r2SCAN gives a Ga atom (bonded to 4 O; 3.37 Å from the defect) at an O vacancy (charge +2; the missing O was bonded to 1 In, 1 Ga and 1 Zn; nearest metals In at 2.3 Å, Zn at 2.4 Å, Ga at 2.8 Å, In at 3.1 Å and Ga at 3.4 Å) in underdense amorphous InGaZnO₄ of density 5.24 g/cm³ (remark: not checked against measurements; a learned potential made the glass; without the cell's charged background, about 0.2 eV higher per unit of positive charge; with the core hole its sign may differ) an initial-state contribution to the Ga 1s binding energy shift from the average over Ga atoms in the defect-free film of 0.30 eV and an initial-state contribution to the Ga 1s binding energy shift, referenced to the same atom with no defect present of 0.34 eV.